{"compound": "Zn substituting for Ga near the interface of Al₂O₃ with the cation-terminated In₀.₅Ga₀.₅As(001) surface", "system": "3.4 Å from interface 1 into the In₀.₅Ga₀.₅As, whose upper (001) face is cation-terminated and abuts Al₂O₃", "method": "TASK", "remark": "one site in one model; one charge is only metastable; the same calculation in HSE06 missed its lab check", "+1/-1 trap level above the In₀.₅Ga₀.₅As valence band edge [eV]": -0.33}